EAM (force field) predicts that AgCuAl3 in Cm (remark: doubtful: it relaxed to a cell whose proportions differ from the given one's by over 8%) has a frequency of the lowest Γ-point optical mode (negative values denote imaginary frequencies) of 98.28 cm-1. optB88-vdW predicts that a free-standing 2D crystal of platinum ditelluride (isotropic in-plane strain of +2%) has a frequency of the lowest Γ-point optical mode (negative values denote imaginary frequencies) of 119.5 cm-1. rigid-ion Morse (force field) predicts that ZrTiGe4O12 in C2 has a frequency of the lowest Γ-point optical mode (negative values denote imaginary frequencies) of 108.7 cm-1. PET-MAD-S 1.6 (machine-learned potential) gives Ba$_3$S$_2$Se in P$\bar{6}$m2, no. 187 a frequency of the lowest Γ-point optical mode (negative values denote imaginary frequencies) of 52.63 cm-1. Stillinger-Weber (force field) gives Cd$_3$HgSe$_6$Zn$_2$ in P3m1, no. 156 a frequency of the lowest Γ-point optical mode (negative values denote imaginary frequencies) of 28.86 cm-1. PET-MAD-S 1.6 (machine-learned potential) predicts that hafnium titanate in I$\bar{4}$m2, no. 119 has a frequency of the lowest Γ-point optical mode (negative values denote imaginary frequencies) of -145.9 cm-1. PBEsol predicts that CNNbTa in P3m1, no. 156 has a frequency of the lowest Γ-point optical mode (negative values denote imaginary frequencies) of 98.13 cm-1. MACE-MPA-0 (machine-learned potential) gives Au$_3$Pd$_5$Sn$_8$ in Pm, no. 6 a frequency of the lowest Γ-point optical mode (negative values denote imaginary frequencies) of 36.75 cm-1. MACE-MPA-0+D3(BJ) (machine-learned potential) gives magnesium titanium trioxide in P4mm, no. 99 a frequency of the lowest Γ-point optical mode (negative values denote imaginary frequencies) of 109.7 cm-1. SevenNet-0 (machine-learned potential) gives N$_2$ScY in P4/mmm, no. 123 a frequency of the lowest Γ-point optical mode (negative values denote imaginary frequencies) of 174.3 cm-1. PET-OMat-S (machine-learned potential) predicts that La2AlRuO6 in P4/mmm has a frequency of the lowest Γ-point optical mode (negative values denote imaginary frequencies) of -72.49 cm-1. r2SCAN predicts that PtAl2 in I4/mmm (-2% biaxial strain in the (001) plane) has a frequency of the lowest Γ-point optical mode (negative values denote imaginary frequencies) of 177.2 cm-1.